Calculated properties

Ga2ScZn2Zr (P-3m1) by r2SCAN → bulk modulus K 105 GPa
Cl2F5Mn2Tl3 (I4/mmm) by HSE06 → maximum absolute local magnetic moment on Mn (atomic-sphere integration) 4.21 Bohr magnetons